Computed values

Task: estimate the DFT-HSE06 result for polar orthorhombic (space group No. 29) Hf0.5Zr0.5O2 co-substituted with Al (3.12% of cation sites) and Sc (3.12% of cation sites) plus compensating O-site vacancies (1.56% of O sites) (stress-free, one quasi-random Hf15Zr15AlScO63 cell) (remark: not checked against measurements).
Answer: calculated band gap (counting any defect levels) 5.38 eV

Q: What does DFT-r2SCAN give for InGaZnO4 (R3m) with Zr on 11.1% of the Ga sites (1.4×10²¹ cm⁻³) (crystal with Ga and Zn in separate layers, periodic array of neutral dopants, at the undoped r2SCAN lattice, no spin-orbit coupling) (remark: the same calculation in HSE06 missed its lab check)?
A: The Fermi level above the valence band edge is 3.148 eV, the rise of the absorption edge is 1.412 eV, the optical effective mass of the electrons is 0.474 m_e and the unscreened plasma energy is 1.99 eV.

Task: estimate the optB88-vdW//r2SCAN+rVV10 result for the reaction Hf(NMe2)4 → Hf(NMe2)3* + NMe2* (Hf(NMe2)4 = tetrakis(dimethylamido)hafnium) at a full inhibitor layer of methoxytrimethylsilane (bound by SiMe3(OMe) → SiC4H11O* + ½ H2; 2.5 per nm²) on bare Ru(0001) (1.57 nm² cell) (remark: not checked against measurements; the inhibitors move aside, over an unknown barrier).
Answer: reaction energy (from the separated reactants to the adsorbed products) -0.20 eV

Q: What does LC-ωPBE-D3(BJ)/SMD//B3LYP-D4 give for the aqueous cleavage of the Zn-O bond of Zn(OH)(H2O)2-OGa(OH)2(H2O) (a cluster model of an oxide of In, Ga, Zn or Sn, such as IGZO or ITO) by H3PO4 (3 further explicit waters, etchant at 1 mol/L, a path on which the metal first binds the new group) (remark: this method missed its lab check; includes the metal's uptake of water; the metal may hold too few waters; forms with a further bridge, which can be much lower, were left out)?
A: The Gibbs energy of the reactant complex relative to the separated reactants (25 °C) is -39.7 kJ/mol, the Gibbs energy of the first transition state relative to the separated reactants (Zn-O forms, 25 °C) is -31.4 kJ/mol, the Gibbs energy of the intermediate relative to the separated reactants (with the bond whole and a new group other than water on the metal, 25 °C) is -59.2 kJ/mol, the Gibbs energy of the second transition state relative to the separated reactants (Zn-O breaks, 25 °C) is -46.6 kJ/mol and the Gibbs energy of the product complex relative to the separated reactants (25 °C) is -49.8 kJ/mol.

Task: estimate the ωB97M-V/SMD//B3LYP-D4 result for the aqueous cleavage of the Si-N bond of Si(OSi(OH)3)(OH)2-NHSiH3 (a cluster model of nitride with silica on it) by H3PO4 (3 further explicit waters, etchant at 1 mol/L, associative path) (remark: this method missed its lab check).
Answer: Gibbs energy of the reactant complex relative to the separated reactants (25 °C) 20.0 kJ/mol, Gibbs energy of the first transition state relative to the separated reactants (Si-O forms, 25 °C) 30.5 kJ/mol, Gibbs energy of the intermediate relative to the separated reactants (adduct, 25 °C) -3.5 kJ/mol, Gibbs energy of the second transition state relative to the separated reactants (Si-N breaks, 25 °C) 7.9 kJ/mol and Gibbs energy of the product complex relative to the separated reactants (25 °C) -40.6 kJ/mol

Task: estimate the r2SCAN ΔSCF on r2SCAN+rVV10 geometries result for a surface Mo atom (bonded to 10 Mo, and to 2 C of the adsorbate; level with the adsorbate-free surface's top heavy atom; one of 2 alike) beside intact adsorbed 3-hexyne on Mo(110) (clean surface) (coverage 0.89 per nm²) (remark: its lab check passed, but had no case like this).
Answer: core-level Mo 3d5/2 binding energy (from the Fermi level, calibrated to one measured line) 227.85 eV, core-level Mo 3d5/2 binding-energy shift (relative to the substrate's own line) -0.04 eV, initial-state part of the Mo 3d5/2 shift (relative to the substrate's own line) 0.09 eV and final-state (screening) part of the Mo 3d5/2 shift (relative to the substrate's own line) -0.13 eV

Task: estimate the transition-state theory on rev-vdW-DF2//r2SCAN+rVV10 result for the reaction BCl3 → BCl2* + Cl* on a-HfO2 slab with 6.7 surface OH per nm² (1.19 nm² cell, gas at 10 Pa) (remark: this method missed its lab check on sticking probabilities; includes a surface proton's move; one patch of a glass that a learned potential made; other bonds change too; the product can fall back, so it assumes a further step that takes 1 s).
Answer: log10 of the net rate per site in s⁻¹, ignoring competing reactions (150 °C) -0.9, log10 of the net rate per site in s⁻¹, ignoring competing reactions (250 °C) -0.6, log10 of the net rate per site in s⁻¹, ignoring competing reactions (350 °C) -0.4 and log10 of the net rate per site in s⁻¹, ignoring competing reactions (450 °C) -0.5

Q: What does rev-vdW-DF2 give for MoOCl4* → MoCl4* + O* on Si-terminated tetragonal MoSi2(112) with 12.1 O/nm² preadsorbed (1.24 nm² cell) (remark: this method missed its lab check on clean surfaces' barriers; the layer has a lower arrangement that the search missed; the barrier may be too high, as the path starts above the reactants' lowest state; the surface itself rearranges; may include a further rebuilding of the surface; it binds differently on the clean surface; the clean surface's value is doubtful)?
A: The energy of the transition state less that on the clean surface, both relative to the gas is 3.39 eV.

Task: estimate the r2SCAN+rVV10 result for a surface Co atom (bonded to 9 Co, and to O of the adsorbate; 0.2 Å above the adsorbate-free surface's top heavy atom) beside intact adsorbed MeOH on Co(0001) (clean surface) (coverage 1.19 per nm²).
Answer: shortest bond length Co-Co 2.48 Å, longest bond length Co-Co 2.50 Å and bond length Co-O (to the adsorbate) 2.13 Å

Q: What does TASK on r2SCAN geometries give for 4H-SiC (P63mc) with Sn on 2.78% of the Si sites (1.3×10²¹ cm⁻³) (periodic array of neutral dopants, site beside 4 C (hexagonal), at the undoped r2SCAN lattice, site symmetry 3m, no spin-orbit coupling) (remark: not checked against measurements; another form is close in energy, and other methods may prefer it)?
A: The number of free carriers per dopant in the host's bands is 0.00.

Task: estimate the scalar-relativistic r2SCAN result for an isolated pair of neutral Ne and Rh atoms (lowest electronic state found, relative to the separate atoms) (remark: not checked against measurements).
Answer: interaction energy (1.1 Å apart) 45.10 eV, interaction energy (1.2 Å apart) 28.69 eV, interaction energy (1.3 Å apart) 18.24 eV, interaction energy (1.4 Å apart) 11.55 eV, interaction energy (1.5 Å apart) 7.364 eV and interaction energy (1.6 Å apart) 4.681 eV

Task: estimate the B3LYP-D4/C-PCM result for the first intermediate in the aqueous cleavage of the Si-O bond of Si(OH)3-OSi(OH)3 (a cluster model of SiO2) by H3PO4 (3 further explicit waters, etchant at 1 mol/L, associative path; at this point: adduct).
Answer: Si-O distance (bond to the leaving group) 1.670 Å

Task: estimate the DFT-PBEsol result for a single Rh adatom on Rh(111) with Mg in a quarter of its top layer (remark: not checked against measurements; the added element's arrangement is assumed).
Answer: hopping diffusion barrier in the easiest direction 0.923 eV

Q: What does harmonic transition-state theory on r2SCAN+rVV10//rev-vdW-DF2 give for the reaction cyclo[CH2CH2CH2CH2CHCH]* → cyclo[CH2CH2CH2CHCHCH]* + H* on Al-terminated γ-TiAl(110) (remark: the same calculation in rev-vdW-DF2 missed its lab check on barriers; the slab's lower magnetic state isn't used)?
A: The log10 of the forward rate constant in s⁻¹ (200 °C) is 0.8, the log10 of the forward rate constant in s⁻¹ (300 °C) is 2.8, the log10 of the forward rate constant in s⁻¹ (400 °C) is 4.2, the log10 of the backward rate constant in s⁻¹ (300 °C, per site at unit coverages) is 1.6 and the log10 of the reaction probability per collision from the gas (300 °C) is -8.4.

Task: estimate the DFT-r2SCAN result for the sessile Lomer edge dislocation in InP (indium(III) phosphide) (F-43m) (Burgers vector 1/2⟨110⟩, line along ⟨110⟩, glide plane (001), core structure: 5/7 ring, dipole array with cores 21 Å apart) (remark: not checked against measurements; the crystal between the cell's cores is strongly sheared).
Answer: core energy (core radius b, mean of the In and P cores) 0.244 eV/Å, line energy (core and elastic parts, mean of the In and P cores) 0.945 eV/Å, prelogarithmic elastic factor 0.450 eV/Å and excess volume per unit length (mean of the In and P cores) 1.9 Å³/Å

Q: What does DFT-HSE06 give for a pair made of an O vacancy and a Si substitutional on Al in sapphire (aluminum oxide) (charge -2, spin 1/2, about C1 symmetry)?
A: The net spin on all the Al atoms is 0.11 electrons, the net spin on all the O atoms is 0.30 electrons and the net spin on all the Si atoms is 0.58 electrons.

Q: What does scalar-relativistic PBE0 give for an isolated neutral Hg–Tl atom pair (lowest electronic state found, classical scattering by the repulsive part of the potential, by centre-of-mass energy) (remark: not checked against measurements)?
A: The momentum-transfer cross section (at 100 eV) is 6.31 Å², the momentum-transfer cross section (at 300 eV) is 4.18 Å², the momentum-transfer cross section (at 1000 eV) is 2.45 Å² and the momentum-transfer cross section (at 3000 eV) is 1.41 Å².

Q: What does RPBE//rev-vdW-DF2 give for Sc4C3 (I-43d) (remark: not checked against measurements)?
A: The harmonic enthalpy of formation at 298 K is -0.496 eV/atom.

Q: What does harmonic transition-state theory on r2SCAN+rVV10//rev-vdW-DF2 give for the reaction CH3CH2CH2* → CH3CH2CH* + H* on Si-terminated TiSi(210) (axes b < c < a) (remark: the same calculation in rev-vdW-DF2 missed its lab check on barriers; the barrier may be too low, as DFT didn't follow the whole path)?
A: The log10 of the forward rate constant in s⁻¹ (200 °C) is 6.8, the log10 of the forward rate constant in s⁻¹ (300 °C) is 7.9, the log10 of the forward rate constant in s⁻¹ (400 °C) is 8.6 and the log10 of the backward rate constant in s⁻¹ (300 °C, per site at unit coverages) is 4.9.

Task: estimate the ωB97X-D3(BJ) result for gaseous TaCl4(OtBu) (name: (tert-butoxo)tetrachlorotantalum).
Answer: Hirshfeld charge on the Ta atom 0.67 e, least positive Hirshfeld charge on one Cl atom -0.20 e, most positive Hirshfeld charge on one Cl atom -0.16 e and Hirshfeld charge on the tert-butoxo ligand 0.04 e

Task: estimate the r2SCAN with HSE06 band edges result for a Rh substitutional on In in cubic indium(III) oxide (on the 8a site with 6 O neighbours at a mean 2.18 Å).
Answer: zero phonon line (hole capture at charge 0) 1.66 eV, relaxation energy (hole capture at charge 0) 0.52 eV, mean phonon energy (hole capture at charge 0) 57 meV, lower bound on the Huang Rhys factor (hole capture at charge 0) 9.1, classical barrier to nonradiative capture (hole capture at charge 0) 0.63 eV and emission width at 300 K (hole capture at charge 0) 0.45 eV

Task: estimate the rev-vdW-DF2 result for I in place of one Al atom in the top plane of the Al/Ir-terminated IrAl(110) surface (I relaxes off the site).
Answer: height of I above the clean surface's top atoms 1.19 Å, displacement of I from the lattice site 1.19 Å, distance from I to the nearest Ir 2.93 Å, distance from I to the nearest Al 3.35 Å, Bader charge of I -0.03 e and largest displacement of a host atom 0.14 Å

Q: What does HSE06 on r2SCAN geometries give for a Zn atom (bonded to 3 O; 2.39 Å from the defect) at interstitial H (charge +1; as a hydroxyl; nearest metals Ga at 2.2 Å, Zn at 2.3 Å, Zn at 2.4 Å, In at 3.1 Å and Ga at 3.1 Å) in amorphous InGaZnO4 with a low mass density of 4.75 g cm⁻³ (remark: such values missed their lab check; a learned potential made the glass; includes a lasting rearrangement of the glass)?
A: The quadrupole coupling C_Q of ⁶⁷Zn is 40.9 MHz.

Task: estimate the HSE06 on r2SCAN geometries result for an O atom (bonded to 3 In; 3.55 Å from the defect) at an O vacancy holding two H (charge +2; as one H on metal and a hydroxyl; the missing O was bonded to 4 In and 1 Zn; nearest metals Zn at 2.0 Å, In at 2.3 Å, In at 2.6 Å, In at 2.7 Å and In at 2.8 Å) in indium zinc oxide (amorphous, 5 In per 1 Zn) (remark: such values missed their lab check; a learned potential made the glass).
Answer: quadrupole coupling C_Q of ¹⁷O 6.00 MHz

Task: estimate the PBE0-D3(BJ) result for gaseous AlMe2(OEt).
Answer: dipole moment 0.89 D, HOMO energy -7.48 eV, calculated HOMO-LUMO gap 7.05 eV, zero-point energy 371.1 kJ/mol, standard entropy at 298 K 421 J/(mol K) and harmonic wavenumber of the strongest infrared band 1203 cm-1

Q: What does ωB97M-V//ωB97X-D3(BJ) give for the gas-phase ion-pair formation e⁻ + FeCl(CO) → Fe(CO)⁺ + Cl⁻ + e⁻ (remark: not checked against measurements; unsure, as CCSD(T) disagrees)?
A: The thermochemical threshold energy at 0 K is 7.70 eV.

Q: What does LC-ωPBE-D3(BJ)/SMD//B3LYP-D4 give for the aqueous cleavage of the B-O bond of [B(OH)2(OOH)-OH]⁻ by H2O2 (keeping its O-O bond) (3 further explicit waters, etchant at 1 mol/L, an alternative to the lowest path found, dissociative path) (remark: this method missed its lab check)?
A: The Gibbs energy barrier at 25 °C (largest rise from the reactants or any minimum reached first) is 75.6 kJ/mol.

Task: estimate the rev-vdW-DF2 result for the surface step NH* + O* → OH* + N* over Ni/Si-terminated NiSi(111) (remark: not checked against measurements).
Answer: reaction energy (each species adsorbed separately) 0.67 eV

Task: estimate the ωB97X-D3(BJ) result for gaseous AlHFCl (name: chlorofluorohydridoaluminium).
Answer: harmonic wavenumber (mode 1 of 6 in ascending order) 212 cm-1, harmonic wavenumber (mode 2 of 6 in ascending order) 479 cm-1, harmonic wavenumber (mode 3 of 6 in ascending order) 537 cm-1, harmonic wavenumber (mode 4 of 6 in ascending order) 666 cm-1, harmonic wavenumber (mode 5 of 6 in ascending order) 862 cm-1 and harmonic wavenumber (mode 6 of 6 in ascending order) 2047 cm-1

Q: What does r2SCAN+rVV10 + harmonic transition-state theory on rescaled rev-vdW-DF2 geometries and vibrations give for C in-diffusion at Si-terminated C54 TiSi2(111) (axes a < b < c, 1.5 C atoms/nm², from its most stable site up to 2.15 Å deep to that 2.15 to 4.3 Å deep) (remark: not checked against measurements; the clean surface is partly reconstructed; a host atom moved far off its site)?
A: The log10 of the rate constant in s⁻¹ (200 °C) is 1.9, the log10 of the rate constant in s⁻¹ (300 °C) is 3.8 and the log10 of the rate constant in s⁻¹ (400 °C) is 5.2.

Q: What does transition-state theory with Eckart tunneling on PW6B95-D3(BJ)//ωB97X-D3(BJ) give for gas-phase ligand exchange between SiH2Cl2 and AlI3 to form SiHCl2I and AlHI2 (remark: not checked against measurements)?
A: The log10 of the rate constant in cm³ molecule⁻¹ s⁻¹ (100 °C, high-pressure limit) is -24.6, the log10 of the rate constant in cm³ molecule⁻¹ s⁻¹ (200 °C, high-pressure limit) is -22.6, the log10 of the rate constant in cm³ molecule⁻¹ s⁻¹ (300 °C, high-pressure limit) is -21.4 and the log10 of the rate constant in cm³ molecule⁻¹ s⁻¹ (400 °C, high-pressure limit) is -20.4.

Q: What does rev-vdW-DF2 give for an adlayer of MeCp on Ir(111) (1.61 nm² cell)?
A: The work function (2.5 per nm²) is 3.66 eV, the mean Bader charge per adsorbate (2.5 per nm²) is -0.23 e, the work function (3.1 per nm²) is 3.69 eV and the mean Bader charge per adsorbate (3.1 per nm²) is -0.22 e.